DFT results

L12 MgPt₃ (111) surface, 11.3 Å film / PBEsol / density of states within about 0.2 eV of the Fermi level: 0.894 states/eV per atom